First-principles data

* Ti$_{5}$Cd$_{2}$ (No. 12): LDA computed band gap E$_{g}$ 0.00 eV
* Mn$_{6}$GaGe (No. 123): PET-OMat-S (machine-learned potential) mean atomic volume 12.2 Å^3/atom